Si0.5Ge0.5(100)-(2×1), with one H on each dimer atom, then modified (added HCl: 0.8 per nm²), recoil ejection of GeH2 from the surface, kick along the outward normal to the group GeH2 as a whole, which has 1 Ge-Si and 1 Ge-Ge bonds to the surface and whose Ge lies 1.76 Å below the highest atom, 1.22 nm² cell at 0 K, one trajectory after a recoil of 5.417 eV
functional: r2SCAN molecular dynamics
greatest force pulling the GeH2 back: 3.22 eV/Å
rise of the GeH2 at the greatest force: 1.06 Å
angle of its flight from the normal (as the GeH2 comes clear): 7 degrees
kinetic energy of its lateral motion (as the GeH2 comes clear): 0.00 eV
kinetic energy of its rotation and vibration (as the GeH2 comes clear): 0.02 eV
kinetic energy of the slab (as the GeH2 comes clear): 0.73 eV